pseudobrookite Fe2O5Ti, +3% biaxial strain in the (100) plane, other dimensions held; rigid-ion Morse (force field); E_strain: 21.56 meV/atom; mean in-plane stress σ_∥ (positive = tensile): 9.639 GPa
monoclinic Al6Se7 [P21/m]; r²SCAN (remark: doubtful: it includes the strain energy of another functional's geometry); enthalpy of formation: -0.72 eV per atom
tetragonal CHfNTi [P4/mmm], +1% biaxial strain in the (001) plane; MS2; volume: 11.0 Å3/atom
monoclinic ordered In0.75Al0.25N [Pm]; PBEsol+D3(BJ); CBM effective mass: 0.08 m₀